Simulation summary

CuMnO12Ti2Y4 [P-1, triclinic], -3% (001) biaxial strain by GGA-PBE → volume 11 Å³ per atom
ordered In0.5Ga0.5S [P63mc, hexagonal], -1.5% (0001) biaxial strain by PBE+D3(BJ) → volume 23 Å³ per atom